Calculated properties

Calculations on a complex of a Li-on-Al substitution and a C-on-N substitution (LiAl–CN) in 2H-AlN (charge -2, spin 1/2, about C3v symmetry, nucleus: N with 4 Al at 1.87 to 1.94 Å, 2.95 Å from the atom with the most spin, mean of 3 alike) with HSE06 yield a ¹⁴N A-tensor eigenvalue of smallest magnitude of 6.25 MHz, a principal component of A(¹⁴N) with the second-largest magnitude of 6.32 MHz, an A(¹⁴N) principal value (largest in magnitude) of 11.8 MHz and a core polarisation term of the ¹⁴N isotropic HFCC of -1.58 MHz.